First-principles data

[M06-SX] TiInAg2CuSe4 (P-42m, #111) (remark: doubtful: it includes the strain energy of another functional's geometry): excess enthalpy over a mechanical mixture of P-43m Ag3InTiSe4 and P-43m Cu3InTiSe4 = -19.37 meV/atom